At the LDA on r2SCAN+rVV10 geometries level, a free-standing (100) slab of polar orthorhombic (Pca21) Hf₀.₅Zr₀.₅O₂ with 6 cation layers (P along c, Hf/Zr alternating planes, 1×2, bare, 2×Sm_Hf and 1×V_O per 51 Å² cell, dopants in cation layer 2 from the undoped film's lower-vacuum-level face) (remark: not checked against measurements) shows a solution energy (taking up bixbyite Sm2O3 and giving off monoclinic HfO2) of 0.410 eV per Sm and a change on doping in the vacuum-level step (face with the higher vacuum level before doping minus face with the lower vacuum level before doping) of 0.49 eV.